{"formula": "TaV2N3", "sg": "R32", "xc": "MS-B86bl", "DOS near EF (about ±0.2 eV) [states/eV per atom]": 0.083}
{"formula": "TiMoSi", "sg": "Fmmm", "case": "on the lattice of ZrMoSi", "xc": "optB88-vdW", "DOS near EF (about ±0.2 eV) [states/eV per atom]": 1.024}
{"formula": "orthorhombic TaVNi6", "sg": "Cmmm, orthorhombic", "case": "uniaxial [100] strain of +3%", "xc": "HISS", "DOS near EF (about ±0.2 eV) [states/eV per atom]": 0.291, "strain energy per atom [meV atom⁻¹]": 9.186, "uniaxial stress (tension positive) [GPa]": 8.709}
{"formula": "monoclinic BiIn2SbTe6", "sg": "Cm, monoclinic", "xc": "r2SCAN+D3(BJ)", "DOS near EF (about ±0.2 eV) [states/eV per atom]": 0.084}